Simulation summary

| Compound | Space group | Case | Method | Remark | Interstitial Cl–vacancy binding energy without zero-point correction (positive = attractive) [eV] | Interstitial Cl–vacancy binding energy including zero-point energy (positive = attractive) [eV] |
|---|---|---|---|---|---|---|
| Ta2AlC | P63/mmc | Cl trapped at a vacancy of C, Cl next to 6 Ta and 6 C | r²SCAN | not checked against measurements; a site further from the vacancy may bind it more | -1.12 | -1.13 |